gaseous WCl5(NiPr2) (name: pentachloro(diisopropylamido)tungsten) was studied in binary-encounter-Bethe (BEB) theory on G0W0 levels//ωB97X-D3(BJ) (remark: not checked against measurements), where its total electron impact ionisation cross-section at 10 eV equals 0.0264 Å², its total electron impact ionisation cross-section at 12 eV equals 1.31 Å², its total electron impact ionisation cross-section at 15 eV equals 6.10 Å², its total electron impact ionisation cross-section at 20 eV equals 16.1 Å², its total electron impact ionisation cross-section at 30 eV equals 29.8 Å² and its total electron impact ionisation cross-section at 50 eV equals 40.4 Å².
Within binary-encounter-Bethe (BEB) theory on G0W0 levels//ωB97X-D3(BJ), gaseous RuI2(CO)4 (name: tetracarbonyldiiodoruthenium) (remark: not checked against measurements) is found to have a total electron impact ionisation cross-section at 10 eV of 1.10 Å², a total electron impact ionisation cross-section at 12 eV of 3.49 Å², a total electron impact ionisation cross-section at 15 eV of 7.21 Å², a total electron impact ionisation cross-section at 20 eV of 12.6 Å², a total electron impact ionisation cross-section at 30 eV of 20.8 Å² and a total electron impact ionisation cross-section at 50 eV of 26.9 Å².